Calculated properties

At the rev-vdW-DF2 level, a freestanding sheet of SnSb$_2$S$_2$Te$_2$ (R3m, #160) (layer count 1) (remark: doubtful) shows a CBM depth below vacuum of 4.92 eV.